DFT results

Calculations on a kink in a step parallel to the [11̄1] direction on the (110) facet of Ta [No. 229] (unreconstructed, from the vicinal (13 11 -4) and (11 7 -2) surfaces with kinks 9.5 and 7.6 Å apart and terraces 9.6 and 9.0 Å wide, mean of its two sorts of kink) with LDA on rescaled PBEsol geometries (remark: the same calculation in r2SCAN+rVV10 missed its lab check; not converged with the slab's thickness or the k-mesh) yield a kink formation energy Ek of 176 meV, an estimated mean kink–kink distance for noninteracting thermal kinks at T = 25 °C of 130 nm, an estimated mean kink–kink distance for noninteracting thermal kinks at T = 200 °C of 11 nm and an estimated mean kink–kink distance for noninteracting thermal kinks at T = 400 °C of 3.2 nm.